DFT results

Calculations on Sc at the Ti position (site 1 of 2) in Ti3V2CrC6 (C2/m) (1 in 6) with PBEsol+DMFT yield a largest paramagnetic-state d-shell local moment at long times of 0.500 μB and a largest instantaneous d-electron local moment of 1.946 μB.
Calculations on K2VBr6 (Fm-3m) with PBEsol+DMFT yield a largest paramagnetic-state d-shell local moment at long times of 1.118 μB and a largest instantaneous d-electron local moment of 1.752 μB.
With PBEsol+DMFT, we obtain for the (110) surface of HfIrCoIn (F-43m) (9.0 Å film) a largest paramagnetic-state d-shell local moment at long times of 0.473 μB, a largest instantaneous d-electron local moment of 1.490 μB and a quasiparticle mass enhancement 1/Z of 1.474.
Calculations on a Zr2TiC2(010) slab (C2/m) (9.3 Å film) with PBEsol+DMFT yield a largest paramagnetic-state d-shell local moment at long times of 0.104 μB, a largest instantaneous d-electron local moment of 1.547 μB and a quasiparticle mass enhancement 1/Z of 1.063.
Calculations on Pd at the Zn position in ilmenite-type ZnGeO3 (R-3) (1 in 8) with PBEsol+DMFT yield a largest paramagnetic-state d-shell local moment at long times of 1.678 μB and a largest instantaneous d-electron local moment of 1.758 μB.
With PBEsol+DMFT, we obtain for a (0001) film of Co (about 10 Å thick, with Rh for the outermost Co) a largest paramagnetic-state d-shell local moment at long times of 0.777 μB, a largest instantaneous d-electron local moment of 1.643 μB and a quasiparticle mass enhancement 1/Z of 1.925.
Calculations on a two-dimensional (2D) nanosheet of NbWMoSe6 (Cm) (1 layer) with PBEsol+DMFT yield a largest paramagnetic-state d-shell local moment at long times of 0.261 μB, a largest instantaneous d-electron local moment of 1.706 μB and a quasiparticle mass enhancement 1/Z of 1.121.
With PBEsol+DMFT, we obtain for a MgCoAs(010) slab (Pnma) (7.9 Å film) a largest paramagnetic-state d-shell local moment at long times of 0.354 μB and a largest instantaneous d-electron local moment of 1.402 μB.
Calculations on Pd3Al (Pm-3m) with PBEsol+DMFT yield a largest paramagnetic-state d-shell local moment at long times of 0.039 μB, a largest instantaneous d-electron local moment of 0.697 μB and a quasiparticle mass enhancement 1/Z of 1.068.
Calculations on a neutral N monovacancy in Sc2VInN (P4/mmm) (30-atom cell) with PBEsol+DMFT yield a largest paramagnetic-state d-shell local moment at long times of 2.628 μB and a largest instantaneous d-electron local moment of 2.961 μB.
With PBEsol+DMFT, we obtain for Zr4RuPd (P4/mmm) a largest paramagnetic-state d-shell local moment at long times of 0.083 μB and a largest instantaneous d-electron local moment of 1.476 μB.
With PBEsol+DMFT, we obtain for As at the Mo position in D019 MoCo3 (1 in 6) a largest paramagnetic-state d-shell local moment at long times of 0.282 μB and a largest instantaneous d-electron local moment of 1.775 μB.
Calculations on CrSi4P4 (P1) with PBEsol+DMFT yield a largest paramagnetic-state d-shell local moment at long times of 2.052 μB and a largest instantaneous d-electron local moment of 2.617 μB.
With PBEsol+DMFT, we obtain for Ca2FeRu3Si2P2 (C2) a largest paramagnetic-state d-shell local moment at long times of 0.357 μB, a largest instantaneous d-electron local moment of 1.706 μB and a quasiparticle mass enhancement 1/Z of 1.217.
With PBEsol+DMFT, we obtain for Mn at the Co position (site 1 of 2) in Co4NiSi10 (I4/mmm) (25% Mn) a largest paramagnetic-state d-shell local moment at long times of 1.703 μB and a largest instantaneous d-electron local moment of 2.327 μB.
With PBEsol+DMFT, we obtain for ScRuIn (P-62m) a largest paramagnetic-state d-shell local moment at long times of 0.091 μB, a largest instantaneous d-electron local moment of 1.468 μB and a quasiparticle mass enhancement 1/Z of 1.083.
Calculations on Nb2CrFe3 (R-3m) with PBEsol+DMFT yield a largest paramagnetic-state d-shell local moment at long times of 0.410 μB, a largest instantaneous d-electron local moment of 1.979 μB and a quasiparticle mass enhancement 1/Z of 1.428.
Calculations on a neutral Ni monovacancy (6-fold site) in PtNi5Se8 (I-4m2) (28-atom cell) with PBEsol+DMFT yield a largest paramagnetic-state d-shell local moment at long times of 0.135 μB and a largest instantaneous d-electron local moment of 1.093 μB.
Calculations on a neutral Se monovacancy (next to 3 Cu and 1 Mn) in Cu6MnWSe8 (P-4m2) (32-atom cell) with PBEsol+DMFT yield a largest paramagnetic-state d-shell local moment at long times of 4.711 μB and a largest instantaneous d-electron local moment of 4.743 μB.
With PBEsol+DMFT, we obtain for As at the Pt position (site 2 of 2) in D022 VPt3 (I4/mmm) (1 in 24) a largest paramagnetic-state d-shell local moment at long times of 0.788 μB and a largest instantaneous d-electron local moment of 2.029 μB.
Calculations on TaNb2MoS8 (P-6m2) with PBEsol+DMFT yield a largest paramagnetic-state d-shell local moment at long times of 0.244 μB and a largest instantaneous d-electron local moment of 1.748 μB.
Calculations on Pd at the Ag position (site 3 of 4) in Co3Ag2 (P3m1) (25% Pd) with PBEsol+DMFT yield a largest paramagnetic-state d-shell local moment at long times of 1.635 μB and a largest instantaneous d-electron local moment of 1.879 μB.
Calculations on Zr at the Cr position in L12 CrPt3 (1 in 8) with PBEsol+DMFT yield a largest paramagnetic-state d-shell local moment at long times of 3.759 μB and a largest instantaneous d-electron local moment of 3.948 μB.
Calculations on Ti5CrRh4 (P4/mmm) with PBEsol+DMFT yield a largest paramagnetic-state d-shell local moment at long times of 0.292 μB, a largest instantaneous d-electron local moment of 1.955 μB and a quasiparticle mass enhancement 1/Z of 1.206.
Calculations on Fe2Co4InGa (P4/mmm) with PBEsol+DMFT yield a largest paramagnetic-state d-shell local moment at long times of 2.648 μB and a largest instantaneous d-electron local moment of 2.827 μB.
Calculations on Ta7Fe6 (R-3m) with PBEsol+DMFT yield a largest paramagnetic-state d-shell local moment at long times of 0.643 μB, a largest instantaneous d-electron local moment of 1.883 μB and a quasiparticle mass enhancement 1/Z of 1.596.
With PBEsol+DMFT, we obtain for Au at the Ti position in Ti2AlC MAX phase (P63/mmc) (1 in 16) a largest paramagnetic-state d-shell local moment at long times of 0.116 μB and a largest instantaneous d-electron local moment of 1.559 μB.
Calculations on Mn2Ge (P63/mmc) with PBEsol+DMFT yield a largest paramagnetic-state d-shell local moment at long times of 2.653 μB and a largest instantaneous d-electron local moment of 3.030 μB.
Calculations on V2NiPt3Si6 (Fmm2) with PBEsol+DMFT yield a largest paramagnetic-state d-shell local moment at long times of 0.904 μB, a largest instantaneous d-electron local moment of 2.083 μB and a quasiparticle mass enhancement 1/Z of 1.565.
With PBEsol+DMFT, we obtain for a Li2RuSnO6(100) slab (Pnn2) (4.9 Å film) a largest paramagnetic-state d-shell local moment at long times of 0.274 μB and a largest instantaneous d-electron local moment of 1.556 μB.
Calculations on MnCl2Br2 (P-1) with PBEsol+DMFT yield a largest paramagnetic-state d-shell local moment at long times of 3.279 μB and a largest instantaneous d-electron local moment of 3.486 μB.
With PBEsol+DMFT, we obtain for CrVO4-type PVO4 (remark: not the ground state) a largest paramagnetic-state d-shell local moment at long times of 1.979 μB and a largest instantaneous d-electron local moment of 2.158 μB.